{"formula": "La4GeSe3", "sg": "I4/mmm", "xc": "r²SCAN", "formation enthalpy [eV per atom]": -2.02}
{"formula": "Ca3N2", "sg": "C2/m", "xc": "r²SCAN", "mean atomic volume [A^3/atom]": 17.1}
{"formula": "Ba2TiO4", "sg": "P21/c", "observed": "formation enthalpy -2233.4 kJ/mol (monoclinic, 298 K)", "xc": "r²SCAN", "formation enthalpy [eV per atom]": -3.29}
{"formula": "Mg7H12F2", "sg": "P2_1/c", "xc": "r²SCAN", "rigidity modulus [GPa]": 39, "modulus of elasticity in tension [GPa]": 96}
{"formula": "Pb16HgZr15O48", "sg": "R3", "xc": "HSE", "calculated E_gap with SO coupling [eV]": 3.05, "ρ [g/cm³]": 8.16, "E_compound − E_competing phases [meV per atom]": 61}
{"formula": "Zr4Ti3Ge2C6", "sg": "P63/mmc", "xc": "r²SCAN", "net magnetic moment μ [μ_B/atom]": 0.00}
{"formula": "half-Heusler ScAuSn", "sg": "F-43m", "case": "(110) facet", "xc": "r²SCAN", "surface energy σ [J/m^2]": 1.44}
{"formula": "ScCl2", "sg": "P6_3/mmc", "xc": "r2SCAN+D4", "mean atomic volume [A^3/atom]": 22.4}
{"formula": "BaSrSn2S4", "sg": "Pc", "xc": "r2SCANh", "mean atomic volume [A^3/atom]": 28.1}
{"formula": "VRhGa2", "sg": "P4/nmm", "case": "(001) facet", "xc": "the study of adsorption in HSE06+D4 (starting from r2SCAN's structures)", "energy of adsorption of hydrogen from D4-corrected HSE06 [eV]": -0.43}
{"formula": "Zr3Pd4P3", "sg": "Pnma", "case": "(401) surface", "xc": "r²SCAN", "electron work function [eV]": 4.00}
{"formula": "ordered In0.5Ga0.5Sb", "sg": "I-42d", "xc": "HSE06+D3", "mean atomic volume [A^3/atom]": 30.3}
{"formula": "Sr6MgCu22", "sg": "Fm-3m", "xc": "r²SCAN", "bulk modulus [GPa]": 60}
{"formula": "ordered Mg0.25Hg0.5Cd0.25Ge0.5Si0.5P2", "sg": "P-4", "xc": "G0W0 with spin-orbit coupling", "calculated bandgap energy [eV]": 1.86}
{"formula": "Be2GeO4", "sg": "R-3", "xc": "HSE", "mean atomic volume [A^3/atom]": 9.4}
{"formula": "Zn3BeO4", "sg": "Pmn21", "xc": "HSE", "calculated minimum vertical gap between the valence and conduction bands [eV]": 3.47, "ρ [g/cm³]": 5.37, "E_compound − E_competing phases [meV per atom]": 30}
{"formula": "Rb2AgVSe4", "sg": "Fddd", "xc": "HSE", "calculated minimum vertical gap between the valence and conduction bands [eV]": 2.09}
{"formula": "CaIr2O6", "sg": "P-31m", "case": "neutral O vacancy", "xc": "r²SCAN", "change in net magnetic moment per vacancy [Bohr magnetons]": 2}
{"formula": "RbZnP", "sg": "P6_3/mmc", "xc": "r²SCAN", "ρ [g/cm³]": 3.85, "E_compound − E_competing phases [meV per atom]": -91, "E_coh [eV per atom]": 2.42}
{"formula": "La4GaTe3", "sg": "Cmmm", "xc": "r2SCAN+rVV10", "bulk modulus [GPa]": 56}
{"formula": "Pd4Ag5", "sg": "I4/mmm", "case": "(301) facet, slab: large", "xc": "r²SCAN", "ΔE_H* (r2SCAN) [eV]": -0.49, "ΔE_S* (r2SCAN) [eV]": -1.12, "hydrogen adsorption energy minus sulfur adsorption energy with the r2SCAN meta-GGA functional [eV]": 0.63}
{"formula": "Sr3La5Mn4Ta4O24", "sg": "P1", "xc": "r²SCAN", "ρ [g/cm³]": 7.17, "E_compound − E_competing phases [meV per atom]": 28, "E_coh [eV per atom]": 6.62}
{"formula": "K4Ba4Bi4HfSn3O24", "sg": "I-42m", "xc": "r²SCAN", "net magnetic moment μ [μ_B/atom]": 0.00}
{"formula": "MnAlSi", "sg": "P4/nmm", "xc": "r²SCAN", "highest magnetic moment on any atom [Bohr magnetons]": 2.20, "saturation magnetic polarisation J_s [T]": 0.59, "unsigned degree of spin polarisation at E_F [%]": 25, "energetic preference for ferromagnetism over the lowest-lying alternative ordering [meV per magnetic atom]": 20}